DFT results

rev-vdW-DF2//r²SCAN+rVV10 predicts that the reaction [C5H9N2]* + RuO4 → [C5H9N2]O2RuO2* at a full inhibitor layer of 1,3-dimethylimidazol-2-ylidene (bound by IMe + H* → C5H9N2*; 0.7 per nm²) on methylated amorphous SiO2 (a model of SiOCH), with 2.8 Si-CH3 and 1.4 OH per nm² (1.45 nm² cell) (remark: not checked against measurements; an unconfirmed saddle; one patch of a glass that a learned potential made; the slab may have a lower form) has a TS energy relative to separated reactants of 0.27 eV and an activation energy from the adsorbed state of 0.62 eV.